According to LAK, Ge1 O4 Si1 (P312) has a hole effective mass (harmonic mean over directions) of 2.141 m0.